Simulation summary

Formula; System; Functional; Remark; Result
the reaction CH2NC* + O* → CHNC* + OH* on Ru(0001); -; harmonic transition-state theory on optB88-vdW//rev-vdW-DF2; the same calculation in rev-vdW-DF2 missed its lab check on barriers; "log10 k_fwd (s⁻¹ per site, unit coverages) at 200 °C -4.1; log10 k_fwd (s⁻¹ per site, unit coverages) at 300 °C -1.2; log10 k_fwd (s⁻¹ per site, unit coverages) at 400 °C 0.9; log10(k_rev/s⁻¹) at 300 °C, per site at unit coverages 4.5"
reaction Mo(PhEt)2* → Mo(cyclo[C(CHCH3)CHCHCHCHCH])(PhEt)* + H* on Mo(110) precovered with 0.6 PhEt per nm²; 1.75 nm² cell, PhEt: ethylbenzene; harmonic transition-state theory on RPBE//rev-vdW-DF2; "may be too fast, as any rise to the separated fragments isn't counted; the reactant is unbound in this method, so this means little"; "log10(kf/s⁻¹) at 200 °C 12.0; log10(kf/s⁻¹) at 300 °C 12.2; log10(kf/s⁻¹) at 400 °C 12.4"